{"compound": "ordered Mg0.5Zn0.5", "space_group": "P63/mmc", "system": "+2% biaxial (0001) strain at constant perpendicular cell length", "method": "CHGNet 0.3.0 (machine-learned potential)", "energy relative to the unstrained structure [meV per atom]": 4.206, "average in-plane stress (tensile positive) [GPa]": 1.660}